Simulation summary

When Os2O2BrCl3 (C2, no. 5) is calculated with TM (remark: doubtful: it includes the strain energy of another functional's geometry), the alloy formation enthalpy from the Immm parent compounds OsOCl2 and OsOBr2 is 2.201 meV atom⁻¹.